- amorphous HfO2 with 6.7 OH/nm², (cyclopentadienyl)tris(dimethylamido)zirconium adsorbed on a full inhibitor layer of butanethiol (bound by BuSH + OH* → C4H9S* + H2O; 3.3 per nm²), simulation cell cross-section 1.19 nm²: transition-state theory on optB88-vdW//r2SCAN+rVV10 (remark: not checked against measurements; one patch of a glass that a learned potential made; with estimated vibrations) Arrhenius activation energy for molecular desorption (250 °C) 0.99 eV, log10[k_des,mol (s⁻¹)] at 150 °C 7.2, log10[k_des,mol (s⁻¹)] at 250 °C 9.5, log10[k_des,mol (s⁻¹)] at 350 °C 11.0
- bare tungsten(110), HfCl4 adsorbed on a full inhibitor layer of FC6H4NH2 (bound by FC6H4NH2 → C6H5NF* + ½ H2; 2.7 per nm²), less one molecule per cell,, simulation cell cross-section 1.48 nm²: transition-state theory on rev-vdW-DF2//r2SCAN+rVV10 (remark: not checked against measurements; with estimated vibrations) Arrhenius activation energy for molecular desorption (250 °C) 1.57 eV, log10[k_des,mol (s⁻¹)] at 150 °C -0.4, log10[k_des,mol (s⁻¹)] at 250 °C 3.2, log10[k_des,mol (s⁻¹)] at 350 °C 5.6
- amorphous SiO2 with 4.1 OH/nm², bis(ethylcyclopentadienyl)ruthenium adsorbed on a full inhibitor layer of benzoic acid (bound by PhCOOH + OH* → C7H5O2* + H2O; 3.4 per nm²), simulation cell cross-section 1.45 nm²: transition-state theory on HSE06-D3(BJ)//r2SCAN+rVV10 (remark: not checked against measurements; one patch of a glass that a learned potential made; the slab has a lower form; with estimated vibrations) Arrhenius activation energy for molecular desorption (250 °C) 0.72 eV, log10[k_des,mol (s⁻¹)] at 150 °C 9.6, log10[k_des,mol (s⁻¹)] at 250 °C 11.3, log10[k_des,mol (s⁻¹)] at 350 °C 12.4
- bare ruthenium(0001), dicobalt hexacarbonyl tert-butylacetylene adsorbed on a full inhibitor layer of (dimethylamino)trimethylsilane (bound by SiMe3(NMe2) → SiC5H14N* + ½ H2; 1.9 per nm²), less one molecule per cell,, simulation cell cross-section 1.57 nm²: transition-state theory on r2SCAN+rVV10 (remark: not checked against measurements; with estimated vibrations) Arrhenius activation energy for molecular desorption (250 °C) 7.84 eV, log10(ν_des / s⁻¹) for desorption of the intact molecule at 250 °C 22.6, log10[k_des,mol (s⁻¹)] at 150 °C -70.7, log10[k_des,mol (s⁻¹)] at 250 °C -52.9, log10[k_des,mol (s⁻¹)] at 350 °C -40.8
- TiN(111), with a full layer of NH in the places of the next N, tetrakis(tert-butoxo)hafnium adsorbed, 1.47 nm² cell: transition-state theory on rev-vdW-DF2//r2SCAN+rVV10 (remark: not checked against measurements) Arrhenius activation energy for molecular desorption (250 °C) 0.77 eV, log10[k_des,mol (s⁻¹)] at 150 °C 10.7, log10[k_des,mol (s⁻¹)] at 250 °C 12.5